Simulation summary

With r2SCAN+rVV10 with HSE06 band edges, we obtain for a Be(0001) [P63/mmc]/BeS(110) [F-43m] Schottky contact (remark: this method failed a lab check: a barrier's change between two metals on one substrate) an E_c − E_F at the interface of 1.37 eV and an E_F − E_v at the interface of 2.71 eV. Calculations on the a-Al2O3–Ta3Ir interface with r2SCAN with HSE06 band edges (remark: a learned potential made the glass; doubtful) yield an E_F − E_v at the interface of 4.50 eV.